revTPSS gives Ga2PSb (R3m) (-3% biaxial strain in the (0001) plane, other dimensions held) a mean density of states in a window of roughly ±0.2 eV centred on E_F of 0.037 states/eV per atom, a strain energy of 21.93 meV/atom and a mean in-plane normal stress in the tension-positive convention of -5.110 GPa. PET-OMAD-S (machine-learned potential) gives Al6As3PSb2 (Cm) an enthalpy of formation of -0.32 eV atom⁻¹. PBE+D3(BJ) gives AsGa4In2P5 (Cm) (-3.6% uniaxial strain along [100]) (remark: doubtful) an effective mass of electrons of 0.11 m₀. GFN1-xTB (tight binding) gives C5Si4Sn (R3m) (+3% biaxial strain in the (0001) plane) a calculated energy band gap of 2.18 eV. GGA-PBE gives Hf3O8Ti (P-4m2) a density of 8.979 g/cc, an average distance from each atom to its closest neighbor of 2.024 angstrom, a length of lattice vector a of 3.548 angstrom, a cell parameter along the c axis of 10.45 angstrom and a ⟨d⟩ from the Ti site to its 4 NNs of 1.988 angstrom. HSE06@PBE gives AgLiO6Ta2 (R3) a calculated energy band gap of 4.17 eV. GGA-PBE predicts that S3SeZn4 (P3m1) (-1% biaxial strain in the (0001) plane) has a hole effective mass (harmonic mean over directions) of 0.396 m₀, a strain energy of 2.047 meV/atom and a mean in-plane normal stress in the tension-positive convention of -1.426 GPa. rev-vdW-DF2 predicts that SeSn5Te4 (I4/mmm) has a G_H of 27.44 GPa, a Hill-averaged Young's modulus of 67.60 GPa, an elastic tensor component C11 of 76.88 GPa, an elastic tensor component C12 of 44.03 GPa, an elastic tensor component C13 of 4.46 GPa and an elastic tensor component C33 of 118.2 GPa.